Computed values

| compound | space group | method | result | measured |
|---|---|---|---|---|
| monoclinic Cs5H3I2 | C2/m | r²SCAN+rVV10 | computed direct band gap 3.08 eV; computed electronic band gap E_g with SOC included 3.08 eV | - |
| tetragonal LiAgCu2Cl4 | I-42m | HSE06 hybrid DFT | computed direct band gap 2.85 eV; computed electronic band gap E_g with SOC included 2.78 eV | - |
| orthorhombic Na3SbO(PO4)2 | P212121 | HSE06 hybrid DFT | computed direct band gap 4.86 eV; computed electronic band gap E_g with SOC included 4.82 eV; computed direct band gap with SOC 4.86 eV | - |
| α-SrTa2O6 | - | GW (G0W0 from r²SCAN) | computed direct band gap 5.30 eV; quasiparticle residue at the top of the valence band 0.76; renormalisation factor Z at the conduction-band minimum 0.81; computed electronic band gap E_g with SOC included 5.27 eV; computed direct band gap with SOC 5.27 eV | band gap = 4.4 eV (orthorhombic) |